DFT results

Sc5ZrN6 (C2/m) / r2SCAN meta-GGA (remark: metallic, and in good metals electrons carry most of the heat) / Wiedemann–Franz estimate of κ$_{e}$ at T = 300 K 64 W/m-K / bulk modulus divided by modulus of rigidity 1.28 / P-wave velocity V$_{P}$ 9.69 km s⁻¹ / speed of sound (transverse waves) 5.99 km s⁻¹ / average sound velocity 6.60 km s⁻¹ / Debye temperature θ$_{D}$ 872 K / κ$_{min}$ 2.4 W/m-K
MnRh$_{3}$Ga$_{2}$ (#164) / r2SCAN meta-GGA (remark: metallic, and in good metals electrons carry most of the heat) / PBEsol Wiedemann-Franz electronic thermal conductivity κ$_{el}$ at 300 K 74 W/m-K / bulk modulus divided by modulus of rigidity 2.14 / P-wave velocity V$_{P}$ 5.67 km s⁻¹ / speed of sound (transverse waves) 3.05 km s⁻¹ / average sound velocity 3.40 km s⁻¹ / Debye temperature θ$_{D}$ 424 K / κ$_{min}$ 1.1 W/m-K
L10 NiPt / r2SCAN meta-GGA (remark: metallic, and in good metals electrons carry most of the heat) / PBEsol Wiedemann-Franz electronic thermal conductivity κ$_{el}$ at 300 K 170 W/m-K / bulk modulus divided by modulus of rigidity 2.34 / P-wave velocity V$_{P}$ 4.78 km s⁻¹ / speed of sound (transverse waves) 2.50 km s⁻¹ / average sound velocity 2.79 km s⁻¹ / Debye temperature θ$_{D}$ 353 K / κ$_{min}$ 0.98 W/m-K
SrLa$_{2}$AlO (#123) / r2SCAN+rVV10 (remark: metallic, and in good metals electrons carry most of the heat) / PBEsol Wiedemann-Franz electronic thermal conductivity κ$_{el}$ at 300 K 23 W/m-K / bulk modulus divided by modulus of rigidity 1.53 / P-wave velocity V$_{P}$ 4.74 km s⁻¹ / speed of sound (transverse waves) 2.80 km s⁻¹ / average sound velocity 3.10 km s⁻¹ / Debye temperature θ$_{D}$ 313 K / κ$_{min}$ 0.66 W/m-K
CaPt4Si2 (P42/mnm) / r2SCAN meta-GGA (remark: metallic, and in good metals electrons carry most of the heat) / Wiedemann–Franz estimate of κ$_{e}$ at T = 300 K 24 W/m-K / bulk modulus divided by modulus of rigidity 3.24 / P-wave velocity V$_{P}$ 4.52 km s⁻¹ / speed of sound (transverse waves) 2.11 km s⁻¹ / average sound velocity 2.38 km s⁻¹ / Debye temperature θ$_{D}$ 279 K / κ$_{min}$ 0.75 W/m-K
YbPdH3 (Pm-3m) / r2SCAN meta-GGA (remark: metallic, and in good metals electrons carry most of the heat) / Wiedemann–Franz estimate of κ$_{e}$ at T = 300 K 86 W/m-K / bulk modulus divided by modulus of rigidity 2.48 / P-wave velocity V$_{P}$ 4.20 km s⁻¹ / speed of sound (transverse waves) 2.15 km s⁻¹ / average sound velocity 2.41 km s⁻¹ / Debye temperature θ$_{D}$ 333 K / κ$_{min}$ 1.0 W/m-K
SrMgAu$_{2}$Ga$_{2}$ (#164) / r2SCAN meta-GGA (remark: metallic, and in good metals electrons carry most of the heat) / Wiedemann–Franz estimate of κ$_{e}$ at T = 300 K 53 W/m-K / bulk modulus divided by modulus of rigidity 2.07 / P-wave velocity V$_{P}$ 3.73 km s⁻¹ / speed of sound (transverse waves) 2.02 km s⁻¹ / average sound velocity 2.26 km s⁻¹ / Debye temperature θ$_{D}$ 242 K / κ$_{min}$ 0.56 W/m-K
SrRuRhSi$_{2}$ (#119) / r2SCAN meta-GGA (remark: metallic, and in good metals electrons carry most of the heat) / Wiedemann–Franz estimate of κ$_{e}$ at T = 300 K 33 W/m-K / bulk modulus divided by modulus of rigidity 1.25 / P-wave velocity V$_{P}$ 5.37 km s⁻¹ / speed of sound (transverse waves) 3.34 km s⁻¹ / average sound velocity 3.68 km s⁻¹ / Debye temperature θ$_{D}$ 417 K / κ$_{min}$ 0.97 W/m-K
SrMgPdGe$_{2}$ (#119) / r2SCAN meta-GGA (remark: metallic, and in good metals electrons carry most of the heat) / Wiedemann–Franz estimate of κ$_{e}$ at T = 300 K 43 W/m-K / bulk modulus divided by modulus of rigidity 1.62 / P-wave velocity V$_{P}$ 4.76 km s⁻¹ / speed of sound (transverse waves) 2.77 km s⁻¹ / average sound velocity 3.08 km s⁻¹ / Debye temperature θ$_{D}$ 333 K / κ$_{min}$ 0.76 W/m-K
Ti$_{2}$TaNbC$_{4}$ (#10) / r2SCAN meta-GGA (remark: metallic, and in good metals electrons carry most of the heat) / Wiedemann–Franz estimate of κ$_{e}$ at T = 300 K 41 W/m-K / bulk modulus divided by modulus of rigidity 1.35 / P-wave velocity V$_{P}$ 8.46 km s⁻¹ / speed of sound (transverse waves) 5.16 km s⁻¹ / average sound velocity 5.70 km s⁻¹ / Debye temperature θ$_{D}$ 771 K / κ$_{min}$ 2.2 W/m-K
BaRhIrGa2 (I-4m2) / r2SCAN meta-GGA (remark: metallic, and in good metals electrons carry most of the heat) / Wiedemann–Franz estimate of κ$_{e}$ at T = 300 K 22 W/m-K / bulk modulus divided by modulus of rigidity 1.49 / P-wave velocity V$_{P}$ 3.58 km s⁻¹ / speed of sound (transverse waves) 2.13 km s⁻¹ / average sound velocity 2.36 km s⁻¹ / Debye temperature θ$_{D}$ 256 K / κ$_{min}$ 0.58 W/m-K
YScIrZn (#216) / r2SCAN meta-GGA (remark: metallic, and in good metals electrons carry most of the heat) / Wiedemann–Franz estimate of κ$_{e}$ at T = 300 K 36 W/m-K / bulk modulus divided by modulus of rigidity 3.22 / P-wave velocity V$_{P}$ 4.31 km s⁻¹ / speed of sound (transverse waves) 2.02 km s⁻¹ / average sound velocity 2.28 km s⁻¹ / Debye temperature θ$_{D}$ 253 K / κ$_{min}$ 0.65 W/m-K
BaSr2CaPt (P4/mmm) / r2SCAN meta-GGA (remark: metallic, and in good metals electrons carry most of the heat) / Wiedemann–Franz estimate of κ$_{e}$ at T = 300 K 26 W/m-K / bulk modulus divided by modulus of rigidity 1.82 / P-wave velocity V$_{P}$ 3.11 km s⁻¹ / speed of sound (transverse waves) 1.75 km s⁻¹ / average sound velocity 1.95 km s⁻¹ / Debye temperature θ$_{D}$ 166 K / κ$_{min}$ 0.30 W/m-K
ZrBe$_{5}$ (#191) / r2SCAN meta-GGA (remark: metallic, and in good metals electrons carry most of the heat) / Wiedemann–Franz estimate of κ$_{e}$ at T = 300 K 24 W/m-K / bulk modulus divided by modulus of rigidity 1.14 / P-wave velocity V$_{P}$ 8.79 km s⁻¹ / speed of sound (transverse waves) 5.59 km s⁻¹ / average sound velocity 6.14 km s⁻¹ / Debye temperature θ$_{D}$ 838 K / κ$_{min}$ 2.3 W/m-K
NbAu (#67) / r2SCAN meta-GGA (remark: metallic, and in good metals electrons carry most of the heat) / Wiedemann–Franz estimate of κ$_{e}$ at T = 300 K 47 W/m-K / bulk modulus divided by modulus of rigidity 5.39 / P-wave velocity V$_{P}$ 3.90 km s⁻¹ / speed of sound (transverse waves) 1.50 km s⁻¹ / average sound velocity 1.71 km s⁻¹ / Debye temperature θ$_{D}$ 195 K / κ$_{min}$ 0.57 W/m-K
TiSiSb (P4/nmm) / r2SCAN meta-GGA (remark: metallic, and in good metals electrons carry most of the heat) / Wiedemann–Franz estimate of κ$_{e}$ at T = 300 K 30 W/m-K / bulk modulus divided by modulus of rigidity 1.20 / P-wave velocity V$_{P}$ 6.36 km s⁻¹ / speed of sound (transverse waves) 4.00 km s⁻¹ / average sound velocity 4.40 km s⁻¹ / Debye temperature θ$_{D}$ 501 K / κ$_{min}$ 1.2 W/m-K
Nb$_{3}$Si$_{2}$ (#127) / r2SCAN meta-GGA (remark: metallic, and in good metals electrons carry most of the heat) / Wiedemann–Franz estimate of κ$_{e}$ at T = 300 K 16 W/m-K / bulk modulus divided by modulus of rigidity 1.67 / P-wave velocity V$_{P}$ 7.23 km s⁻¹ / speed of sound (transverse waves) 4.17 km s⁻¹ / average sound velocity 4.63 km s⁻¹ / Debye temperature θ$_{D}$ 549 K / κ$_{min}$ 1.4 W/m-K
TiNb$_{3}$Ga$_{2}$C$_{2}$ (#156) / r2SCAN meta-GGA (remark: metallic, and in good metals electrons carry most of the heat) / Wiedemann–Franz estimate of κ$_{e}$ at T = 300 K 23 W/m-K / bulk modulus divided by modulus of rigidity 1.61 / P-wave velocity V$_{P}$ 6.78 km s⁻¹ / speed of sound (transverse waves) 3.95 km s⁻¹ / average sound velocity 4.39 km s⁻¹ / Debye temperature θ$_{D}$ 539 K / κ$_{min}$ 1.4 W/m-K
NbAuAl (#194) / r2SCAN meta-GGA (remark: metallic, and in good metals electrons carry most of the heat) / Wiedemann–Franz estimate of κ$_{e}$ at T = 300 K 12 W/m-K / bulk modulus divided by modulus of rigidity 2.16 / P-wave velocity V$_{P}$ 5.03 km s⁻¹ / speed of sound (transverse waves) 2.69 km s⁻¹ / average sound velocity 3.01 km s⁻¹ / Debye temperature θ$_{D}$ 350 K / κ$_{min}$ 0.89 W/m-K
Pd$_{5}$InSb (#123) / r2SCAN meta-GGA (remark: metallic, and in good metals electrons carry most of the heat) / Wiedemann–Franz estimate of κ$_{e}$ at T = 300 K 52 W/m-K / bulk modulus divided by modulus of rigidity 2.93 / P-wave velocity V$_{P}$ 4.53 km s⁻¹ / speed of sound (transverse waves) 2.20 km s⁻¹ / average sound velocity 2.47 km s⁻¹ / Debye temperature θ$_{D}$ 284 K / κ$_{min}$ 0.74 W/m-K
Pd5Te6 (C2/m) / r2SCAN meta-GGA (remark: metallic, and in good metals electrons carry most of the heat) / Wiedemann–Franz estimate of κ$_{e}$ at T = 300 K 11 W/m-K / bulk modulus divided by modulus of rigidity 3.28 / P-wave velocity V$_{P}$ 3.21 km s⁻¹ / speed of sound (transverse waves) 1.50 km s⁻¹ / average sound velocity 1.68 km s⁻¹ / Debye temperature θ$_{D}$ 174 K / κ$_{min}$ 0.42 W/m-K
Ti$_{2}$InN (#166) / r2SCAN meta-GGA (remark: metallic, and in good metals electrons carry most of the heat) / Wiedemann–Franz estimate of κ$_{e}$ at T = 300 K 17 W/m-K / bulk modulus divided by modulus of rigidity 1.76 / P-wave velocity V$_{P}$ 6.23 km s⁻¹ / speed of sound (transverse waves) 3.54 km s⁻¹ / average sound velocity 3.94 km s⁻¹ / Debye temperature θ$_{D}$ 482 K / κ$_{min}$ 1.3 W/m-K
HfZrAsP (P63mc) / r2SCAN meta-GGA (remark: metallic, and in good metals electrons carry most of the heat) / Wiedemann–Franz estimate of κ$_{e}$ at T = 300 K 28 W/m-K / bulk modulus divided by modulus of rigidity 1.64 / P-wave velocity V$_{P}$ 5.57 km s⁻¹ / speed of sound (transverse waves) 3.23 km s⁻¹ / average sound velocity 3.58 km s⁻¹ / Debye temperature θ$_{D}$ 399 K / κ$_{min}$ 0.94 W/m-K
CsCl-type IrGa (#221) / r2SCAN meta-GGA (remark: metallic, and in good metals electrons carry most of the heat) / electronic thermal conductivity at 300 K from the Wiedemann–Franz law (PBEsol+SOC) 59 W/m-K / bulk modulus divided by modulus of rigidity 3.56 / P-wave velocity V$_{P}$ 4.64 km s⁻¹ / speed of sound (transverse waves) 2.10 km s⁻¹ / average sound velocity 2.37 km s⁻¹ / Debye temperature θ$_{D}$ 293 K / κ$_{min}$ 0.85 W/m-K
Ba$_{2}$CuZn (#194) / r2SCAN+rVV10 (remark: metallic, and in good metals electrons carry most of the heat) / electronic thermal conductivity at 300 K from the Wiedemann–Franz law (r2SCAN) 15 W/m-K / bulk modulus divided by modulus of rigidity 3.56 / P-wave velocity V$_{P}$ 2.21 km s⁻¹ / speed of sound (transverse waves) 1.00 km s⁻¹ / average sound velocity 1.13 km s⁻¹ / Debye temperature θ$_{D}$ 101 K / κ$_{min}$ 0.21 W/m-K
Sc$_{5}$P$_{4}$Se (#87) / r2SCAN meta-GGA (remark: metallic, and in good metals electrons carry most of the heat) / Wiedemann–Franz estimate of κ$_{e}$ at T = 300 K 50 W/m-K / bulk modulus divided by modulus of rigidity 1.41 / P-wave velocity V$_{P}$ 7.25 km s⁻¹ / speed of sound (transverse waves) 4.38 km s⁻¹ / average sound velocity 4.84 km s⁻¹ / Debye temperature θ$_{D}$ 539 K / κ$_{min}$ 1.2 W/m-K
ScZrTi2P2 (I4mm) / r2SCAN meta-GGA (remark: metallic, and in good metals electrons carry most of the heat) / Wiedemann–Franz estimate of κ$_{e}$ at T = 300 K 23 W/m-K / bulk modulus divided by modulus of rigidity 1.56 / P-wave velocity V$_{P}$ 7.26 km s⁻¹ / speed of sound (transverse waves) 4.27 km s⁻¹ / average sound velocity 4.73 km s⁻¹ / Debye temperature θ$_{D}$ 553 K / κ$_{min}$ 1.4 W/m-K
Y$_{4}$CN (#74) / r2SCAN meta-GGA (remark: metallic, and in good metals electrons carry most of the heat) / Wiedemann–Franz estimate of κ$_{e}$ at T = 300 K 14 W/m-K / bulk modulus divided by modulus of rigidity 1.72 / P-wave velocity V$_{P}$ 5.39 km s⁻¹ / speed of sound (transverse waves) 3.08 km s⁻¹ / average sound velocity 3.43 km s⁻¹ / Debye temperature θ$_{D}$ 365 K / κ$_{min}$ 0.82 W/m-K
Ni2GaAl2 (P-3m1) / r2SCAN meta-GGA (remark: metallic, and in good metals electrons carry most of the heat) / PBEsol Wiedemann-Franz electronic thermal conductivity κ$_{el}$ at 300 K 130 W/m-K / bulk modulus divided by modulus of rigidity 1.57 / P-wave velocity V$_{P}$ 6.78 km s⁻¹ / speed of sound (transverse waves) 3.98 km s⁻¹ / average sound velocity 4.41 km s⁻¹ / Debye temperature θ$_{D}$ 551 K / κ$_{min}$ 1.4 W/m-K
ZrNi$_{4}$Cu (#216) / r2SCAN meta-GGA (remark: metallic, and in good metals electrons carry most of the heat) / Wiedemann–Franz estimate of κ$_{e}$ at T = 300 K 53 W/m-K / bulk modulus divided by modulus of rigidity 2.16 / P-wave velocity V$_{P}$ 6.01 km s⁻¹ / speed of sound (transverse waves) 3.21 km s⁻¹ / average sound velocity 3.59 km s⁻¹ / Debye temperature θ$_{D}$ 462 K / κ$_{min}$ 1.3 W/m-K
Sr2Rh2Zn (Immm) / r2SCAN meta-GGA (remark: metallic, and in good metals electrons carry most of the heat) / Wiedemann–Franz estimate of κ$_{e}$ at T = 300 K 38 W/m-K / bulk modulus divided by modulus of rigidity 2.55 / P-wave velocity V$_{P}$ 3.93 km s⁻¹ / speed of sound (transverse waves) 1.99 km s⁻¹ / average sound velocity 2.24 km s⁻¹ / Debye temperature θ$_{D}$ 236 K / κ$_{min}$ 0.55 W/m-K
DyAg2In (#225) / r2SCAN meta-GGA (remark: metallic, and in good metals electrons carry most of the heat) / Wiedemann–Franz estimate of κ$_{e}$ at T = 300 K 36 W/m-K / bulk modulus divided by modulus of rigidity 3.13 / P-wave velocity V$_{P}$ 3.57 km s⁻¹ / speed of sound (transverse waves) 1.69 km s⁻¹ / average sound velocity 1.90 km s⁻¹ / Debye temperature θ$_{D}$ 206 K / κ$_{min}$ 0.51 W/m-K